Calculated properties

| formula | symmetry | theory | result |
|---|---|---|---|
| Cu2SiSe2Te | Imm2 | DFT-HSE06 | calculated minimum direct band gap 1.152 eV; m_h* (harmonic average over directions) 0.270 m0 |
| W-Mo-Ir-Pt compound WMoIrPt | Pmmm | PET-OMat-S (machine-learned potential) | G_VRH 156.4 GPa; E_VRH 397.2 GPa; isotropic Poisson ratio (VRH) 0.270; aggregate compressional wave velocity V_P 5.226 km s⁻¹; transverse acoustic velocity v_T in polycrystalline form 2.933 km s⁻¹; θ_D from elastic constants 392.0 K |